First-principles data

compound & space group & method & result & lab value \\
\hline
SnNbTi2 & Cmcm, no. 63 & DFT (r2SCAN) & density of states at the Fermi level with spin-orbit coupling 0.88 per eV per atom & - \\
hexagonal tantalum heminitride & P-31m, no. 162 & DFT (r2SCAN) & density of states at the Fermi level with spin-orbit coupling 0.31 per eV per atom; cohesive energy including spin-orbit coupling 7.64 eV atom⁻¹ & Ta2N (P63/mmc): cohesive energy = 7.98 eV per atom (atomization enthalpy at 298 K, thermochemical cycle) \\
NbHfSi & Pnma, no. 62 & DFT (r2SCAN) & density of states at the Fermi level with spin-orbit coupling 0.52 per eV per atom; cohesive energy including spin-orbit coupling 6.45 eV atom⁻¹ & - \\
Pt2Ni2Co3 & C2/m, no. 12 & DFT (r2SCAN) & density of states at the Fermi level with spin-orbit coupling 0.88 per eV per atom; cohesive energy including spin-orbit coupling 4.84 eV atom⁻¹ & - \\
Pt5Rh2Mo2 & C2/m, no. 12 & DFT (r2SCAN) & density of states at the Fermi level with spin-orbit coupling 0.86 per eV per atom & - \\
Al2MnHf6 & P-62m, no. 189 & DFT (r2SCAN) & density of states at the Fermi level with spin-orbit coupling 0.89 per eV per atom; cohesive energy including spin-orbit coupling 5.40 eV atom⁻¹ & - \\
Ti3Nb2Ir & Cmmm & DFT (r2SCAN) & density of states at the Fermi level with spin-orbit coupling 1.03 per eV per atom; cohesive energy including spin-orbit coupling 5.87 eV atom⁻¹ & - \\
Ag3Au & Pmmn & DFT (r2SCAN) & density of states at the Fermi level with spin-orbit coupling 0.27 per eV per atom & - \\
AlFe8Ta3 & P3m1, no. 156 & DFT (r2SCAN) & density of states at the Fermi level with spin-orbit coupling 0.58 per eV per atom; cohesive energy including spin-orbit coupling 5.36 eV atom⁻¹ & - \\
RuTaZr & Cmcm, no. 63 & DFT (r2SCAN) & density of states at the Fermi level with spin-orbit coupling 0.40 per eV per atom; cohesive energy including spin-orbit coupling 6.86 eV atom⁻¹ & - \\
Zn5Au & P-62m, no. 189 & DFT (r2SCAN) & density of states at the Fermi level with spin-orbit coupling 0.15 per eV per atom & - \\
Re2GdBa3O9 & P63/mmc, no. 194 & DFT (r2SCAN) & density of states at the Fermi level with spin-orbit coupling 0.32 per eV per atom & - \\
Al3Zn4AuBa2 & P-4m2, no. 115 & DFT (r2SCAN) & density of states at the Fermi level with spin-orbit coupling 0.42 per eV per atom & - \\
Pa2CaF11 & Ibam, no. 72 & DFT (r2SCAN) & density of states at the Fermi level with spin-orbit coupling 0.58 per eV per atom & - \\
Sn3In5Ba2 & Ibam, no. 72 & DFT (r2SCAN) & density of states at the Fermi level with spin-orbit coupling 0.35 per eV per atom & - \\
NiFeIrO6 & P-31c & r2SCAN+U & density of states at the Fermi level with spin-orbit coupling 0.41 per eV per atom & - \\
Pt2Pd5Mg & Pbam, no. 55 & DFT (r2SCAN) & density of states at the Fermi level with spin-orbit coupling 1.13 per eV per atom & - \\
AuAgScCa & F-43m, no. 216 & DFT (r2SCAN) & density of states at the Fermi level with spin-orbit coupling 0.61 per eV per atom & - \\
Bi3Dy5 & Pnma, no. 62 & r2SCAN+rVV10 & density of states at the Fermi level with spin-orbit coupling 0.69 per eV per atom & - \\
SrThCu2Ge2 & P-3m1 & DFT (r2SCAN) & density of states at the Fermi level with spin-orbit coupling 0.24 per eV per atom & - \\
AlIr6Cr5 & Immm, no. 71 & DFT (r2SCAN) & density of states at the Fermi level with spin-orbit coupling 0.73 per eV per atom; cohesive energy including spin-orbit coupling 5.30 eV atom⁻¹ & - \\
Hf2Sb3Te & Cm, no. 8 & r2SCAN+rVV10 & density of states at the Fermi level with spin-orbit coupling 0.39 per eV per atom & - \\
MgHfRhPd & F-43m & DFT (r2SCAN) & density of states at the Fermi level with spin-orbit coupling 0.52 per eV per atom & - \\
AuZr2O & Cmcm, no. 63 & DFT (r2SCAN) & density of states at the Fermi level with spin-orbit coupling 0.53 per eV per atom & - \\
TaRuIrGa & I-4m2 & DFT (r2SCAN) & density of states at the Fermi level with spin-orbit coupling 0.26 per eV per atom & - \\
ZnAuCuNi & F-43m, no. 216 & DFT (r2SCAN) & density of states at the Fermi level with spin-orbit coupling 0.41 per eV per atom & - \\
MgAu3 & I4/mmm & DFT (r2SCAN) & density of states at the Fermi level with spin-orbit coupling 0.25 per eV per atom & - \\
Sn4Ga2Mn6Zr & P6/mmm, no. 191 & DFT (r2SCAN) & density of states at the Fermi level with spin-orbit coupling 0.56 per eV per atom & - \\
MnTaP & P-62m, no. 189 & DFT (r2SCAN) & density of states at the Fermi level with spin-orbit coupling 0.42 per eV per atom; cohesive energy including spin-orbit coupling 5.45 eV atom⁻¹ & - \\
Rh5PtSe8 & F-43m, no. 216 & DFT (r2SCAN) & density of states at the Fermi level with spin-orbit coupling 0.64 per eV per atom & - \\
Ir4Rh15Fe & P4/mmm, no. 123 & DFT (r2SCAN) & density of states at the Fermi level with spin-orbit coupling 1.04 per eV per atom; cohesive energy including spin-orbit coupling 5.48 eV atom⁻¹ & - \\
TaNb2Sb & Ama2 & DFT (r2SCAN) & density of states at the Fermi level with spin-orbit coupling 0.30 per eV per atom & - \\